First-principles data

* amorphous InGaZnO4, O atom (bonded to 1 In, 1 Ga and 2 Zn; 3.68 Å from the defect) at interstitial H (charge +1; as a hydroxyl; nearest metals Zn at 2.2 Å, Zn at 2.4 Å, Zn at 2.7 Å, In at 2.7 Å and In at 2.9 Å): LAK on r2SCAN geometries (remark: such values missed their lab check; a learned potential made the glass) C_Q(¹⁷O) 1.12 MHz
* monoclinic ordered Hf<sub>0.5</sub>Zr<sub>0.5</sub>O<sub>2</sub> (Pc), Fe<sub>Hf</sub> defect, spin-5/2 center of approximate C1 symmetry in the -1 charge state, polar o-phase, Hf and Zr ordered on alternate (001) planes: DD-PBE0 on HSE06 geometries total iron spin population 4.28 electrons, total hafnium spin population 0.01 electrons, total oxygen spin population 0.69 electrons, total zirconium spin population 0.02 electrons
* bis(N,N'-diisopropylacetamidinato)nickel adsorbed on hydroxylated α-Al2O3(0001), with 15.3 bridging OH per nm², coverage 0.73 per nm², intact: r2SCAN+rVV10 (remark: not checked against measurements) electronic adsorption energy ΔE<sub>ads</sub>, exothermic negative -1.31 eV
* amorphous Si<sub>3</sub>N<sub>4</sub> functionalized with fluorine at 4.3 atoms/nm² and NH at 4.3 groups/nm², reaction RuO4 → RuO4* (with its Ru=O added across a bond of the surface's Si, which opens), A = 1.16 nm² per cell: rev-vdW-DF2//r2SCAN+rVV10 (remark: not checked against measurements; its edge-sharing tetrahedra may be unusually reactive; one patch of a glass that a learned potential made; the slab has a lower form) reaction energy from the separated reactants to the adsorbed products, with the surface annealed -0.09 eV
* gas-phase reaction SiH3CH2CHCH2 → CH2CHCH2 + SiH3: a collision-limit estimate on PBE0-D3(BJ) with Lindemann falloff (remark: not checked against measurements) lg(k<sub>upper</sub> / s⁻¹) at 300 °C, 100 Pa of N<sub>2</sub> -7.9
* hydroxylated monoclinic ZrO2(-111), with 4.5 bridging OH per nm², reaction MoCp2H2 → MoH(C5H5)2* + H* (MoCp2H2 = bis(cyclopentadienyl)dihydridomolybdenum), 1.33 nm² cell, gas at 10 Pa: transition-state theory on ωB97M-V//r2SCAN+rVV10 (remark: r2SCAN+rVV10 missed its lab check on sticking probabilities; includes a rearrangement of the surface; the product can fall back, so it assumes a further step that takes 1 s; with estimated vibrations) log₁₀ of the net reaction rate per surface site (s⁻¹) at 150 °C, side reactions ignored -18.3, log₁₀ of the net reaction rate per surface site (s⁻¹) at 250 °C, side reactions ignored -14.9, log₁₀ of the net reaction rate per surface site (s⁻¹) at 350 °C, side reactions ignored -13.0, log₁₀ of the net reaction rate per surface site (s⁻¹) at 450 °C, side reactions ignored -12.9
* reaction between surface-bound Ta(CH<sub>3</sub>)(NH<sub>2</sub>)Cl<sub>2</sub> and one hydrogen adatom to give Ta(NH<sub>2</sub>)Cl<sub>2</sub> and CH<sub>4</sub>, both adsorbed, on the N-terminated (10-11) face of epsilon-phase TaN: r2SCAN+rVV10//rev-vdW-DF2 (remark: the same calculation in rev-vdW-DF2 missed its lab check; a lower path, on which other bonds change too, may exist; a much lower path may exist) transition-state energy relative to the separately adsorbed reactants 1.86 eV
* product complex for the gas-phase protonolysis reaction Pt(CH<sub>2</sub>CHCH<sub>2</sub>)<sub>2</sub> + N<sub>2</sub>H<sub>4</sub> → Pt(CH<sub>2</sub>CHCH<sub>2</sub>)(NH<sub>2</sub>NH) + CH<sub>3</sub>CHCH<sub>2</sub>, singlet spin state: ωB97X-D3(BJ) Pt-C internuclear distance for the bond broken in going from reactants to products 2.18 angstrom, bond order (Mayer) of the Pt–C bond broken on going from reactants to products 1.14, H-N internuclear distance for the bond broken in going from reactants to products 3.60 angstrom, bond order (Mayer) of the H–N bond broken on going from reactants to products 0.00, Pt-N bond distance (bond that forms during the reaction) 2.00 angstrom, MBO of the Pt–N bond that forms in the reaction 0.77
* CsCl-type IrAl Σ3 (55-1)/(117)[1-10] asymmetric tilt grain boundary: DFT-r2SCAN (remark: not checked against measurements; a lower structure may exist) work of separation into two free surfaces 3.76 J/m2
* clean monoclinic HfO<sub>2</sub>(-111) surface, reaction Hf* + NbCl5(g) → [1 Nb in Hf's place, with 1 Cl adsorbed]* + HfCl4(g) at a top Hf atom (originally bonded to 6 O), surface area of 1.31 nm² per cell: RPBE//r2SCAN+rVV10 (remark: not checked against measurements) conversion energy ΔE<sub>conv</sub> -0.71 eV
* formation of Ir(1,5-COD)* and cyclo[CCHCHCHCH]* from Ir(cyclo[CCHCHCHCH])(1,5-COD)* on Ir(211), cod: 1,5-cyclooctadiene: optB88-vdW//rev-vdW-DF2 (remark: this method puts whole depositions too far uphill) surface reaction energy ΔE, each adsorbate in its own cell -0.25 eV
* Ge-Ge bond cleavage in GeH(GeH<sub>3</sub>)<sub>2</sub>-GeH<sub>3</sub> (a cluster model of germanium) by HF<sub>2</sub>⁻ in aqueous solution, explicit solvation by 3 extra waters, 1 molar etchant, direct channel, not via an adduct: r2SCAN-D4/SMD//B3LYP-D4 (remark: this method missed its lab check; ωB97M-V's barriers for Ge and SiGe are far above those from measured etch rates) Δ‡G at 25 °C (greatest increase from the reactants or any preceding local minimum) 157.0 kJ mol⁻¹, log10 k (Eyring, per bond, k in s⁻¹, 25 °C, 1 M etchant) -14.7
* bare W(110), reaction HexSH → C6H13S* + H* (by S-H scission; HexSH = hexanethiol), 1.13 nm² cell: optB88-vdW//r2SCAN+rVV10 (remark: not checked against measurements) energy change of reaction from isolated reactants to adsorbed products -3.53 eV
* NiSi2, B step (close-packed, with a triangular microfacet) on the (111) surface, fluorite structure, unreconstructed, terrace ending in a whole Si-Ni-Si layer, one layer high, from the vicinal (331) surface with terraces 7.7 Å wide, second lowest-energy edge termination in PBEsol at midway chemical potentials, whose least coordinated atom is Ni with 4 neighbours, with 1 fewer Si atom per period than the crystal and its terraces would have, for the Ni atom with 6 neighbours within 2.80 Å: DFT-PBEsol atomic shift from the bulk-truncated position perpendicular to the vicinal plane (positive toward the vacuum) -0.03 angstrom, average bond length change relative to bulk -0.9 %, centre of gravity of the occupied d states referenced to the Fermi energy -2.74 eV
* hydroxylated β-Ga2O3(010), with 5.8 terminal OH and 5.8 bridging OH per nm², reaction O-H* + ZrCl4 → O-ZrCl3* + HCl (first ligand exchange), 1.37 nm² cell: r2SCAN+rVV10 (remark: not checked against measurements; other bonds change too) net reaction energy including product desorption, from separated reactants to separated products -1.47 eV, reaction energy to the adsorbed product state, referenced to the separated reactants, before desorption -1.94 eV, desorption energy of the gaseous product 0.47 eV
* pristine CoSi<sub>2</sub>(111) with its top three atomic layers stacked Si/Co/Si, etch step CH3Cl(g) → CH3 (on 1 Si) + Cl (on 1 Si) (CH3Cl breaking its C-Cl bond), surface area of 1.10 nm² per cell: RPBE//r2SCAN+rVV10 (remark: not checked against measurements; a structure isn't fully relaxed; its electronic state is in doubt) activation energy E<sub>a</sub>, referenced to the adsorbed state 1.13 eV, E<sub>TS</sub> relative to the separated reactants 1.38 eV, backward reaction barrier 2.38 eV, largest cumulative energy rise between any state and a later one on the reaction pathway 1.38 eV